Simulation summary

With DFT (PBEsol), we obtain for hexagonal GaTi4O2S in P-6m2 a DOS near EF (about ±0.2 eV) of 0.751 states/eV per atom, a Hill shear modulus of 86.60 GPa, a Young's modulus E in the Hill approximation of 223.5 GPa, an elastic stiffness constant C11 of 259.8 GPa, an elastic stiffness constant C12 of 107.1 GPa and an elastic stiffness constant C13 of 147.9 GPa.
With HSE06 hybrid DFT, we obtain for tetragonal Zn2PdTa2Zr in I4mm a ΔHf of 0.0 eV per atom.
With r2SCAN meta-GGA, we obtain for tetragonal Zn2PBr in I-42d (under uniaxial strain of -1% in the [001] direction) a mean strain normal to the load axis of 0.393 %.
With MACE-MPA-0 (machine-learned potential), we obtain for blue gold (In2Au) (-0.5% biaxial strain parallel to (110)) a lowest q = 0 optical phonon frequency ν_opt (minus sign if imaginary) of 105.2 cm⁻¹.